[DFT-PBEsol] PuAs (Fm-3m): average volume per atom = 23.7 Å³/atom
[PBEsol+DMFT] MnCo2Al (Fm-3m), Ga substituting for Mn (Ga_Mn), 1/8 substitution: largest lasting magnetic moment of any d shell in the paramagnetic regime = 3.279 μB, largest instantaneous d-shell moment m_inst = 3.493 μB
[vdW-DF-cx] Cd5Hg2S6Se (Imm2): computed largest gap near EF = 0.415 eV, computed HOMO-LUMO energy gap ΔEHL = 0.415 eV
[DFT (LDA)] RbO2F2 (C2/m), (100) slab, 6.7 Å thick: near-Fermi-level density of states (DOS, window half-width ≈ 0.2 eV) = 0.238 states/eV per atom
[HISS] TaMo2 (P4/mmm), (110) slab, 9.0 Å thick (remark: doubtful: it includes the strain energy of another functional's geometry): surface formation energy = 3.32 J/m²
[r²SCAN+rVV10] MoSTe (P-6m2), neutral S vacancy (V_S), 54-atom host supercell: average outward movement of the atoms coordinating the defect site = 0.147 Å, maximum change in position of a host atom = 0.234 Å
[DFT-HSE06] NbTi3O8 (Pmm2), neutral Ti vacancy (V_Ti) (site 2 of 3), 24-atom host supercell (remark: doubtful: a missing or small moment may come from starting with too little spin, or none): near-Fermi-level density of states (DOS, window half-width ≈ 0.4 eV) = 0.436 states/eV per atom
[PET-MAD-S 1.6 (machine-learned potential)] AgCuZn2 (I-4m2), (100) slab, 7.4 Å thick: surface formation energy = 1.24 J/m²
[DFT-PBEsol] Mn2Pd3Ag4Au2 (C2/m): near-Fermi-level density of states (DOS, window half-width ≈ 0.4 eV) = 0.386 states/eV per atom, degree of spin polarisation around EF = -26.04 %, maximum local spin moment = 4.036 μB, Mn2Pd3Au6–Mn2Pd3Ag6 mixing energy (C2/m endmembers as reference) = -20.55 meV/atom
[HISS] Au2Ga5, thin (001)-oriented layer, with a thickness of about 10 Å, orientation given in the ordered crystal's own axes: computed band gap Eg = 0.00 eV
[DFT-PBEsol] Mg2RhAu (Fm-3m), (110) surface, 4.5 Å film: near-Fermi-level density of states (DOS, window half-width ≈ 0.2 eV) = 0.355 states/eV per atom
[DFT-PBEsol] Al2S3 (C2/m), (100) slab, 22.3 Å thick: CBM depth below vacuum = 4.54 eV